formula; symmetry; case; theory; remark; result
ordered MoS₁.₅Se₀.₅; P3m1; -1.5% [1-100] uniaxial strain; PBE+D3(BJ); without LO-TO splitting; highest optical phonon frequency at Γ 464 cm-1
In₄SSeTe₂; P3m1; -; LDA; -; mean atomic volume 31 Å3/atom
Mo4IrPt3; Pmm2; -0.75% biaxial strain in the (001) plane; LDA; -; "mean density of states in a window of roughly ±0.2 eV centred on E_F 0.584 states/eV per atom; ⟨σ_∥⟩ (tension positive) -5.180 GPa"
FeIr3Sn4; R3; +2.4% biaxial strain in the (0001) plane, other dimensions held; RPBE; not the ground state; net magnetization 0.2 μB per atom